DFT results

We ran DD-RSH-CAM on the Co interstitial in monoclinic As2Te3 (remark: this charge state isn't settled) and found that its minimum Co–As interatomic distance in charge state +2 is 2.63 Å and its minimum Co–As interatomic distance in charge state -1 is 2.55 Å.